crystal, system, functional, remark, result
the reaction BH2OC(CH3)(CHC(CH3)(O))* → acac* + BH2* on Rh(100), acac: acetylacetonate, harmonic transition-state theory on optB88-vdW//rev-vdW-DF2, "the same calculation in rev-vdW-DF2 missed its lab check on barriers; a lower, chelated state may have been missed; further bonds break past the saddle", decadic logarithm of the forward rate coefficient in s⁻¹ at 200 °C 4.4; decadic logarithm of the forward rate coefficient in s⁻¹ at 300 °C 5.9; decadic logarithm of the forward rate coefficient in s⁻¹ at 400 °C 7.0
Hf(NH3)F* dissociation into HfF* and NH3* on the Hf/N-terminated HfN(100) surface, -, harmonic transition-state theory on optB88-vdW//rev-vdW-DF2, the same calculation in rev-vdW-DF2 missed its lab check on barriers, decadic logarithm of the forward rate coefficient in s⁻¹ at 200 °C 4.2; decadic logarithm of the forward rate coefficient in s⁻¹ at 300 °C 5.8; decadic logarithm of the forward rate coefficient in s⁻¹ at 400 °C 6.9; log10 of the reverse reaction rate per site in s⁻¹ at unit coverages and 300 °C 5.8
the reaction Ru(acac)2(CO)2* → Ru(CH3C(O)CC(CH3)O)(acac)(CO)2* + H* on Al-terminated RuAl(100) precovered with 22.3 Ru per nm², "1.61 nm² cell, acac: acetylacetonate", harmonic transition-state theory on optB88-vdW//rev-vdW-DF2, "the same calculation in rev-vdW-DF2 missed its lab check on clean surfaces' barriers; the program warned about an electronic state; the search may have missed a lower arrangement of the layer; may be too fast, as any rise to the separated fragments isn't counted", decadic logarithm of the forward rate coefficient in s⁻¹ at 200 °C 5.9; decadic logarithm of the forward rate coefficient in s⁻¹ at 300 °C 7.2; decadic logarithm of the forward rate coefficient in s⁻¹ at 400 °C 8.2; common logarithm of the reaction probability per molecule striking the surface from the gas at 300 °C 0.0
"WO2Cl2* → WOCl2* + O* on I-precovered, Si-terminated tetragonal WSi2(112) (5.6 I/nm²)", 1.24 nm² of surface per periodic cell, harmonic transition-state theory on rev-vdW-DF2, "this method missed its lab check on clean surfaces' barriers; the surface itself rearranges; the layer rearranges into a lower form than its reference; an adsorbed state may be short-lived; counts from the reactant's rearranged layer; the top may be too high, as its layer is in a higher form than the reactant's; may include a further rebuilding of the surface; may be too fast, as any rise to the separated fragments isn't counted", decadic logarithm of the forward rate coefficient in s⁻¹ at 200 °C 5.4; decadic logarithm of the forward rate coefficient in s⁻¹ at 300 °C 6.7; decadic logarithm of the forward rate coefficient in s⁻¹ at 400 °C 7.7